Simulation summary

monoclinic ordered W0.2Mo0.8SSe [Cm, #8], freestanding sheet, 2-layer-thick film / r2SCAN+D3(BJ) (remark: doubtful) / CBM depth below vacuum 4.32 eV